TiZrMg2O6 (space group R3) was studied in TPSS, where its electron band mass equals 4.52 m_0.
zirconium diselenide (space group R-3m) was studied in r2SCAN+D3(BJ), where its electron band mass equals 0.41 m_0.
rubidium calcium fluoride (space group P4/mbm) was studied in PBEsol, where its electron band mass equals 0.50 m_0.
Ca3SrBa4Te8 (space group R-3m) was studied in PBEsol (remark: doubtful: the result may have an error that comes from the set-up or the analysis), where its electron band mass equals 0.35 m_0.
RbCsH2Br3Cl (space group C2) was studied in SCAN+rVV10, where its electron band mass equals 0.38 m_0.
MgHg2Te3 (space group Cc) was studied in r2SCAN, where its electron band mass equals 0.06 m_0.
germanium diselenide (space group P41212) was studied in r2SCAN, where its electron band mass equals 0.57 m_0.
Within r2SCAN, In2BeSiN4 (space group I-42m) is found to have an electron band mass of 0.22 m_0.
A sheet of Bi2Te3 (space group R3m) (1 layer) was studied in HISS, where its electron band mass equals 0.10 m_0.
Ag2Li4NaKI8 (space group Cm) was studied in PBEsol, where its electron band mass equals 0.33 m_0.
Mn2SeSO8 (space group Amm2) was studied in BLYP+U, where its electron band mass equals 0.58 m_0.
Within PBEsol, Ga2PAs (space group Pmc21) is found to have an electron band mass of 0.15 m_0.
Within LDA, Ti3MgO6 (space group R-3) (remark: doubtful: the gap is so narrow that the bands may be inverted) is found to have an electron band mass of 1.66 m_0.
Nb3Sc6LiNa2N12 (space group Fmm2) was studied in r2SCAN+D3(BJ) (remark: doubtful), where its electron band mass equals 0.54 m_0.
Within PBEsol, Cd3PbSeS3 (space group Cm) is found to have an electron band mass of 0.33 m_0.
Pb4SSeTe2 (space group Cm) was studied in vdW-DF3-opt1 (remark: doubtful), where its electron band mass equals 0.12 m_0.
PbCa2Br6 (space group C2/m) was studied in rVV10, where its electron band mass equals 0.77 m_0.
Within vdW-DF2, magnesium cyanamide (space group R-3m) is found to have an electron band mass of 0.92 m_0.
In4Au4Te7Se (space group Cm) was studied in PBEsol, where its electron band mass equals 0.25 m_0.
GaAuZr (space group F-43m) was studied in r2SCAN, where its electron band mass equals 0.45 m_0.
Within GAM, CsHgBrICl (space group P21/m) is found to have an electron band mass of 0.43 m_0.
TaSe2H (space group R3m) was studied in HSE12s, where its electron band mass equals 0.53 m_0.
Co4Se4BrCl3 (space group P1) was studied in r2SCAN+rVV10 (remark: doubtful), where its electron band mass equals 0.71 m_0.
Ga2Sc3InN6 (space group P1) was studied in SOGGA11, where its electron band mass equals 0.34 m_0.
A sheet of PdSeO3 (space group C2/m) (3 layers) was studied in MS0, where its electron band mass equals 1.03 m_0.
Within mBEEF, ScKRbSbTe4 (space group P2/m) is found to have an electron band mass of 0.24 m_0.
Cd3MgSTe3 (space group P3m1) was studied in PBEsol, where its electron band mass equals 0.10 m_0.
Within MS1, AuAgK4Br10 (space group P4mm) (remark: doubtful) is found to have an electron band mass of 0.31 m_0.
ZnHgBe2Se4 (space group Cm) was studied in r2SCAN, where its electron band mass equals 0.15 m_0.
Within r2SCAN, Ga3SiCP2N (space group Pm) (remark: doubtful) is found to have an electron band mass of 0.32 m_0.
A 2D sheet of gallium(II) sulfide (space group C2/m) (1L) was studied in GLLB-SC, where its electron band mass equals 0.35 m_0.
zinc diphosphide (space group Pna21) was studied in WC, where its electron band mass equals 0.52 m_0.